Computed values

We ran ωB97X-D3(BJ) on gaseous B2Cl4⁺ (doublet, cation of: diboron tetrachloride) and found that its B–Cl bond length is 1.677 Å and its B–B distance is 1.909 Å.